Ti3NbZr2Ge2Si [Amm2]; MS-B86bl (remark: doubtful: it includes the strain energy of another functional's geometry); formation energy referenced to the P-62m phases of Zr3Ti3Ge2Si and Nb3Ti3Ge2Si: -7.221 meV per atom